{"formula": "Sr2RuSnO6", "sg": "#87", "case": "uniaxially strained by +4.5% along [110], zero transverse strain", "xc": "PBEsol", "average DOS within approximately ±0.2 eV of the Fermi level [states/eV per atom]": 0.431, "spin polarization near EF [%]": -99.07, "max. atomic spin moment ms [μ_B]": 1.393, "strain energy [meV per atom]": 18.12, "longitudinal stress in uniaxial tension (+) or compression (−) [GPa]": 10.04}
{"formula": "Mn2Sb", "sg": "#129", "case": "spins antiparallel between neighbouring (100) planes", "xc": "WC", "average DOS within approximately ±0.2 eV of the Fermi level [states/eV per atom]": 1.089}
{"formula": "W3NbC4", "sg": "P4/mmm", "xc": "PBE", "average DOS within approximately ±0.2 eV of the Fermi level [states/eV per atom]": 0.489}
{"formula": "Ge2Ga2Te5", "sg": "#164", "case": "(0001) biaxial strain, ε∥ = +2.4%, ε⊥ = 0", "xc": "BLYP", "remark": "doubtful: the k-mesh, or the interpolation on it, may be too coarse", "average DOS within approximately ±0.2 eV of the Fermi level [states/eV per atom]": 0.348}
{"formula": "RuNiAl2", "sg": "#65", "xc": "LDA", "average DOS within approximately ±0.2 eV of the Fermi level [states/eV per atom]": 0.244}
{"formula": "BaCaNb2O6", "sg": "#123", "case": "biaxially strained by -1.5% in the (001) plane", "xc": "r2SCAN+rVV10", "remark": "doubtful", "average DOS within approximately ±0.2 eV of the Fermi level [states/eV per atom]": 0.241}
{"formula": "auricupride (AuCu3)", "xc": "PBEsol", "average DOS within approximately ±0.2 eV of the Fermi level [states/eV per atom]": 0.285, "mean Fermi velocity ⟨vF⟩ [10⁵ m/s]": 8.274}
{"formula": "Si2CGe", "sg": "#115", "xc": "PBEsol+SOC", "average DOS within approximately ±0.2 eV of the Fermi level [states/eV per atom]": 0.221, "mean Fermi velocity ⟨vF⟩ [10⁵ m/s]": 5.214}
{"formula": "NiZnAl2", "sg": "#11", "case": "biaxially strained by -2% in the (010) plane", "xc": "PBE", "average DOS within approximately ±0.2 eV of the Fermi level [states/eV per atom]": 0.321, "strain energy [meV per atom]": 6.332, "mean in-plane stress (negative in compression) [GPa]": -3.472}
{"formula": "In3PSb2", "sg": "#156", "xc": "PBEsol+D3(BJ)", "average DOS within approximately ±0.2 eV of the Fermi level [states/eV per atom]": 0.055}
{"formula": "BaSrCrBiSe6", "sg": "#216", "xc": "PBE", "average DOS within approximately ±0.2 eV of the Fermi level [states/eV per atom]": 0.881, "spin polarization near EF [%]": 45.74, "max. atomic spin moment ms [μ_B]": 2.577}
{"formula": "TaWSe4", "sg": "#187", "xc": "revPBE", "average DOS within approximately ±0.2 eV of the Fermi level [states/eV per atom]": 0.429}
{"formula": "SnSb2Se2Te2", "sg": "#166", "case": "biaxially strained by -1.6% in the (0001) plane", "xc": "SCAN", "average DOS within approximately ±0.2 eV of the Fermi level [states/eV per atom]": 0.243}
{"formula": "PbNaO2", "sg": "#123", "xc": "PBE", "average DOS within approximately ±0.2 eV of the Fermi level [states/eV per atom]": 0.196, "mean Fermi velocity ⟨vF⟩ [10⁵ m/s]": 7.120}
{"formula": "MnCo2Ni", "sg": "#51", "case": "ε_[010] = +2%, uniaxial", "xc": "PBE", "average DOS within approximately ±0.2 eV of the Fermi level [states/eV per atom]": 1.586, "spin polarization near EF [%]": 2.97, "max. atomic spin moment ms [μ_B]": 2.579, "strain energy [meV per atom]": 1.834, "longitudinal stress in uniaxial tension (+) or compression (−) [GPa]": 2.919}
{"formula": "CoSi2", "sg": "I4/mmm", "xc": "PBE", "average DOS within approximately ±0.2 eV of the Fermi level [states/eV per atom]": 0.368, "mean Fermi velocity ⟨vF⟩ [10⁵ m/s]": 5.689, "relative energy vs. the Cmce polymorph [meV per atom]": 317.0}